amorphous SiO2 slab bearing 4.1 OH per square nanometer of surface, band of the Si-O stretch of OH bonded to Si (the lower in wavenumber of 2 such; one mode per cell) at the reacting site before the step O-H* + O-SiH3* → (O)2SiH2* + H2 (earlier: SiH3(NiPr2) binds at O-H and loses NiPr2 as HNiPr2), 1.5 nm² supercell / rev-vdW-DF2 (remark: such values missed their lab check in r2SCAN+rVV10; one small patch, and a learned potential made the glass) / harmonic wavenumber 904 cm^-1